First-principles data

gallium arsenide (GaAs), pair made of an As-site vacancy and Ga-site B, charge 0, spin 1/2, about Cs symmetry, nucleus: As with 4 Ga at 2.45 to 2.46 Å, 5.87 Å from the atom with the most spin, mean of 2 alike
functional: r2SCAN on HSE06 geometries
remark: this charge is never the stable one
eQV_zz/h at the ⁷⁵As nucleus: 10.0 MHz
Voronoi spin population of the atom: 0.021 electrons